1. amorphous SiO2 with 4.1 OH per nm², band of the O-H stretch of weakly hydrogen-bonded OH bonded to Si (one mode per cell) at the reacting site after the step O-H* + O-MoOCl3* → (O)2MoOCl2* + HCl (earlier: MoOCl4 binds at O-H and loses Cl as HCl), 1.5 nm² cell: r²SCAN+rVV10 (remark: such values missed their lab check in r2SCAN+rVV10; one small patch, and a learned potential made the glass; the product may have lower forms; rough for a hydrogen-bonded group) Morse estimate of the anharmonic vibrational wave number 3407 cm-1